Calculated properties

formula & space group & case & theory & remark & result \\
\hline
NaSr$_{2}$RbCl$_{6}$ & #146 & - & hybrid DFT (HSE06) & - & computed smallest direct gap 6.597 eV \\
La$_{2}$AsTe & #166 & +1% biaxial strain parallel to (11$\bar{2}$0), zero out-of-plane strain & DFT (PBEsol) & - & frequency of the lowest Γ-point optical mode (negative values denote imaginary frequencies) 96.67 1/cm \\
Ti$_{3}$Nb$_{3}$Si$_{4}$ & #38 & - & AM05 & - & DOS near E$_{F}$ (about ±0.2 eV) 0.394 states/eV per atom \\
B$_{3}$PAsSb & #156 & - & N12 & - & B$_{0}$ 133 GPa \\
Cd$_{4}$Hg$_{2}$S$_{4}$TeSe & #1 & +4.5% biaxial strain parallel to (001), zero out-of-plane strain & DFT (PBEsol) & without LO-TO splitting & highest optical phonon frequency at Γ 250 1/cm \\
RuAg3 & P-6m2 & - & SevenNet-0 (machine-learned potential) & - & elastic tensor component C$_{44}$ 6.91 GPa; Hill-averaged Poisson ratio 0.426; speed of sound (longitudinal, polycrystalline) 3.461 km/s; transverse acoustic velocity v$_{T}$ in polycrystalline form 1.246 km/s; Debye temperature from elastic constants 164.2 K \\
ordered HgSe$_{0.75}$S$_{0.25}$ & #38 & uniaxially strained by -4.5% along [010] & DFT (PBEsol) & - & E$_{strain}$ 6.711 meV/atom; stress along the uniaxial loading direction (positive for tension) -1.506 GPa \\
Ga2Te5 & Cmc21 & - & BEEF-vdW & - & heat of formation -0.25 eV atom⁻¹ \\